DFT results

crystal; space group; system; theory; remark; result
EuLaPo2; No. 123; [001], [100] shear strain component = +0.75%; GGA-PBEsol; -; "average DOS within approximately ±0.2 eV of the Fermi level 0.507 states/eV per atom; average band velocity magnitude at E_F 5.369 10⁵ m/s; spin polarization near E_F 15.60 %; maximum local spin moment 6.885 Bohr magnetons; strain-induced change in total energy 0.072 meV/atom; τ 0.086 GPa"
In3GaP2As2; Amm2; -; GGA-PBEsol; doubtful: the gap is so narrow that the bands may be crossed or inverted; computed E_g^dir 0.024 eV